compound; symmetry; system; theory; mean density of states in a window of roughly ±0.2 eV centred on E_F [states/eV per atom]; Fermi velocity averaged over the Fermi surface [10⁵ m/s]
hcp Cu; P63/mmc; +4.5% biaxial strain in the (0001) plane; WC; 0.323; 9.467